reaction Ru(cymene)(tmm)* + O* → Ru(CH2C(CH)CH2)(cymene)* + OH* on Ru(0001), cymene: p-cymene, tmm: trimethylenemethane by rev-vdW-DF2 (remark: this method missed its lab check) => Ea relative to separately adsorbed reactants 1.25 eV
the reaction MoO2F2* + SiH3* → MoO2F* + SiH3F* on Mo(110) by RPBE//rev-vdW-DF2 (remark: only an estimate, as no saddle converged) => Ea relative to separately adsorbed reactants 0.72 eV